Within r²SCAN+rVV10 on r²SCAN geometries, the recoil ejection of SiH from the surface of clean Si(100)-p(2×2) buckled-dimer surface after addition of 6.8 H atoms per nm² (outward momentum normal to the surface imparted to the entire SiH moiety, attached via 3 Si–Si bonds with its Si lying 1.40 Å beneath the topmost atom, 1.18 nm² simulation cell, 0 K) (remark: the same calculation in r2SCAN missed its lab check on differences between elements' cohesive energies) is found to have an energy to remove a neutral SiH fragment to infinity without any relaxation of 7.25 eV.

Within r²SCAN, the recoil ejection of SiCl from the surface of SiO₂ α-cristobalite (101) with 4.9 Q3 silanols per nm², subsequently modified by adding 0.6 HCl per nm² (entire SiCl fragment knocked perpendicularly away from the surface, initially held by 3 Si–O bonds with its Si atom 3.51 Å lower than the highest atom, lateral cell area 1.63 nm², 0 K) (remark: not checked against measurements) is found to have an energy to remove a neutral SiCl fragment to infinity without any relaxation of 15.88 eV.

Within PBEsol on r²SCAN geometries, the recoil ejection of OH from the surface of hydroxylated monoclinic HfO2(-111), with 2.3 terminal OH and 2.3 bridging OH per nm² (kick along the outward normal to the group OH as a whole, which has 2 O-Hf bonds to the surface and whose O lies 1.22 Å below the highest atom, 1.31 nm² cell at 0 K) (remark: not checked against measurements) is found to have an energy to remove a neutral OH fragment to infinity without any relaxation of 7.07 eV.

The recoil ejection of Ga from the surface of reconstructed OH-terminated a-InGaZnO₄ surface (Ga bonded to 4 O atoms of the slab and 1.74 Å lower than the highest atom, initial velocity along the outward normal, 1.16 nm² supercell, T = 0 K) was studied in r²SCAN (remark: not checked against measurements; a learned potential made the glass), where its neutral Ga removal energy at frozen geometry equals 11.51 eV.

Within PBEsol on r²SCAN geometries, the recoil ejection of Mo from the surface of initially bare Mo(110), then modified (added H: 21.5 per nm²) (kick along the outward normal to the Mo atom, which has 10 Mo-Mo and 4 Mo-H bonds to the surface and lies 1.17 Å below the highest atom, 0.84 nm² cell at 0 K) (remark: the same calculation in r2SCAN missed its lab check on differences between elements' cohesive energies) is found to have a neutral Mo removal energy at frozen geometry of 10.84 eV.

Within RPBE on r²SCAN geometries, the recoil ejection of Al from the surface of initially adsorbate-free Al(110) slab with O added at an areal density of 8.9 nm⁻² (out-of-plane outward kick to Al, surface bonds 2 Al-Al and 4 Al-O, 0.49 Å below the highest atom, 0.90 nm² cell, T 0 K) (remark: the same calculation in r2SCAN missed its lab check on differences between elements' cohesive energies) is found to have a neutral Al removal energy at frozen geometry of 11.48 eV.

Within HSE06 on r²SCAN geometries, the recoil ejection of GeF from the surface of clean Ge(100)-p(2×2) buckled-dimer surface after addition of 3.1 F atoms per nm² (outward momentum normal to the surface imparted to the entire GeF moiety, attached via 3 Ge–Ge bonds with its Ge lying 1.67 Å beneath the topmost atom, 1.28 nm² simulation cell, 0 K) (remark: the same calculation in r2SCAN missed its lab check on differences between elements' cohesive energies) is found to have an energy to remove a neutral GeF fragment to infinity without any relaxation of 4.68 eV.